Simulation summary

1. cubic RhSi (rhodium silicide) in No. 198, substitutional O (O_Rh) in the off-centre configuration: LAK + defect scattering theory (remark: not checked against measurements; only the initial slope, as a whole at.% may add far less) residual resistivity in the dilute limit 385 μΩ cm per at.%
2. the gas-phase dissociation SbHF2 → SbHF + F: CCSD(T)//ωB97X-D3(BJ) (remark: not checked against measurements) bond dissociation energy at 0 K 4.71 eV
3. t-ZrO₂:Ga (P42/nmc) with 12.5% Ga on the cation sublattice and 3.12% charge-compensating V_O on the O sublattice, clamped to the polar phase's (111) plane at -2% biaxial strain, in its own lowest orientation, one quasi-random Zr28Ga4O62 cell: PBEsol (remark: the same calculation in r2SCAN+rVV10 missed its lab check; the tetragonal cell is distorted, and is tetragonal only on average) mean static permittivity (at fixed strain) 28.6, static permittivity normal to the film (at fixed strain, with its fourfold axis at about 55° to the film's normal) 27.3, lowest principal static permittivity (at fixed strain) 24.3, middle principal static permittivity (at fixed strain) 28.2, highest principal static permittivity (at fixed strain) 33.4
4. the aqueous oxidation of the Si-H bond of SiF3-H by peracetic acid, 3 further explicit waters, etchant at 1 mol/L, multistep oxidation: PBE0-D3(BJ)/SMD//B3LYP-D4 (remark: this method missed its lab check) Gibbs energy of the reactant complex relative to the separated reactants (25 °C) 32.0 kJ/mol, Gibbs energy of the first transition state relative to the separated reactants (Si-O forms and H transfer, 25 °C) 30.3 kJ/mol, Gibbs energy of the intermediate relative to the separated reactants (adduct, 25 °C) 17.7 kJ/mol, Gibbs energy of the second transition state relative to the separated reactants (H-O forms, Si-H breaks, O-O breaks and H transfer, 25 °C) 51.5 kJ/mol, Gibbs energy of the product complex relative to the separated reactants (25 °C) -432.7 kJ/mol
5. a free-standing (011) film of 8 cation layers cut from polar orthorhombic (Pca21) HfO2, polar axis c, with 1 H2O taken up on each face and 1 × (H⁺ taken off on the positive face and H⁺ added on the negative face) per 37 Å² cell: r2SCAN+rVV10 (remark: not checked against measurements) change from the bulk in the spacing between cation layers 7 and 8 (counted from the polarization's positive face) -7.7 %
6. gaseous HfCp(NMe2)3, name: (cyclopentadienyl)tris(dimethylamido)hafnium: ωB97X-D3(BJ) smallest N-Hf-N angle 103 degrees, largest N-Hf-N angle 104 degrees
7. 3R-MoS2 in R3m, In on Mo's site, with the pure elements as reservoirs: rev-vdW-DF2 with HSE06 band edges (remark: not checked against measurements) formation energy with Fermi level in mid gap 5.09 eV, most stable charge with Fermi level in mid gap -1 e
8. splitting of adsorbed cyclo[CH(SiI₃)CHCHCHCH] into surface-bound Cp and SiI₃ fragments on the IrSi(011) slab terminated by silicon (cell edges b < a < c): rev-vdW-DF2 Si-C distance in the transition state (breaking bond) 2.57 Å, magnitude of the transition state's imaginary frequency (rigid slab) 60 cm-1, net Bader charge on the adsorbate in the transition state -0.91 e, zero-point correction to the forward barrier -0.08 eV
9. bare Ir(111), N atom (bonded to 2 C and Si, and to Ir of the surface) of intact adsorbed SiMe3(NMe2), coverage 0.98 per nm²: RPBE ΔSCF on r2SCAN+rVV10 geometries (remark: its lab check passed, but had no case like this) core-level N 1s binding energy (from the Fermi level, calibrated to one measured line) 399.12 eV
10. the gas-phase reaction NbEt5 + NH3 → NbEt4(NH2) + C2H6: transition-state theory on ωB97M(2)//PBE0-D3(BJ) (remark: not checked against measurements; the barrier from the reactants' complex may be much higher) log10 of the rate per molecule in s⁻¹ under 100 Pa of the co-reactant (200 °C) -4.0, log10 of the rate per molecule in s⁻¹ under 100 Pa of the co-reactant (300 °C) -2.9, log10 of the rate per molecule in s⁻¹ under 100 Pa of the co-reactant (400 °C) -2.1
11. layered hexagonal (held flat) AlN with Si on 6.25% of the cation sites and compensating vacancies on 2.08% of the cation sites, stress-free, one quasi-random Al44Si3N48 cell: PBEsol (remark: not checked against measurements) lattice constant a 3.288 Å, lattice constant c 4.143 Å
12. parallel bilayer of SnS2 midway between AbC AbC and AbC BcA stacking, sites lettered from the bottom, anions in capitals: HSE06-D3(BJ) on r2SCAN+rVV10 geometries (remark: not checked against measurements; sensitive to the layer spacing, which this method didn't relax) energy relative to AbC AbC stacking 30.07 meV per unit cell